DFT results

formula, case, functional, remark, harmonic frequency [cm^-1]
uncovered (0001) face of cobalt, "band of the N-H stretch of NH bonded to C and two Co (one mode per cell) at the reacting site after the step aniline → NHPh* + H* (aniline dissociates at a bond to H), 0.8 nm² cell", rev-vdW-DF2, such values missed their lab check in r2SCAN+rVV10; the product may have lower forms, 3269
amorphous InGaZnO4 surface carrying 6.9 × 10¹⁴ OH/cm², "band of the bend of OH bonded to Ga and In (the highest in wavenumber of 4 such; one mode per cell) at the reacting site before the step O-SiH2(NEt2)* + H2O → O-SiH2(OH)* + HNEt2 (earlier: SiH2(NEt2)2 binds at O-H and loses NEt2 as HNEt2), 1.2 nm² cell", r2SCAN+rVV10, "such values missed their lab check in r2SCAN+rVV10; one small patch, and a learned potential made the glass", 1164